Calculated properties

Fe(OH)3 (Cc) / r2SCAN+rVV10 / calculated minimum direct energy gap: 1.85 eV